Simulation summary

diniobium nitride (Nb2N) (P6_3/mmc, hexagonal) was studied in r2SCAN, where its resistivity times mean free path, ρλ (along c) equals 25.25 10⁻¹⁶ Ω m². Within r2SCAN+SOC, Ca2AgIn (Fm-3m, cubic) is found to have a formation energy of -0.42 eV/atom. ScHfAu2 (Fm-3m) was studied in HISS+SOC, where its density of states within about 0.2 eV of the Fermi level equals 0.522 states/eV per atom and its mean Fermi velocity equals 5.657 10⁵ m/s. NbSiC (P4/nmm, tetragonal) was studied in PBEsol, where its lowest optical phonon at the zone centre (negative if imaginary) equals 112.9 cm⁻¹. OsRuSb4 (P2/m) was studied in HSE06, where its computed band gap equals 0.58 eV. Within r2SCAN, RbZnI3 (Cmc2_1, orthorhombic) is found to have a volume of 44.5 Å³/atom. RbLiMgO2 (C2/m, monoclinic) was studied in PBEsol, where its computed band gap equals 3.38 eV. PbNb2O6 (C2/m) was studied in MACE-MPA-0 (machine-learned potential) (remark: without LO-TO splitting), where its highest zone-center phonon equals 795 cm-1.